α-cristobalite SiO2(101) with a single-silanol density of 4.9 nm⁻², band of the antisymmetric deformation of CH3 bonded to C (2 modes per cell) at the reacting site after the step Hf-O-H* + ZnEt2 → Hf-O-ZnEt* + C2H6 (earlier: HfCl4 binds at O-H and loses Cl as HCl, then H2O replaces the grafted group's Cl with OH, releasing HCl (three times)), 1.6 nm² surface cell by r2SCAN+rVV10 (remark: not checked against measurements; the product may have lower forms) => surface-normal component of the infrared intensity per cell 3.3 km/mol